Crystal & Space group & Case & Method & Remark & Result \\
\hline
GaMnGe & P4/nmm, no. 129 & -1.6% uniaxial strain along [100] & DFT-HSE06 & doubtful & lowest optical phonon at the zone centre (negative if imaginary) 80.81 cm⁻¹ \\
BaRuAs & P4/nmm & -2% biaxial strain in the (001) plane & DFT-PBEsol & - & volume 27 Å³/atom \\
AlInAsP & P2221, no. 17 & - & DFT-PBEsol & - & volume 24 Å³/atom \\
Zr3HfSc & Cm, no. 8 & +0.8% biaxial strain in the (001) plane & DFT-r2SCAN & - & lattice constant a 10.21 Å; lattice constant b 4.545 Å; lattice constant c 7.189 Å; density 7.055 g/cm³; mean distance to the nearest neighbour 3.176 Å; shortest distance from Hf to its first shell of neighbours 3.190 Å \\